Formula	Space group	System	Functional	Wavenumber below which modes carry 50% of the heat in a polycrystal with 100 nm grains [1/cm]	Wavenumber below which modes carry 90% of the heat in a polycrystal with 100 nm grains [1/cm]
KSmHP3O10	#2	absolute temperature 300 K	DFT (r2SCAN)	44	207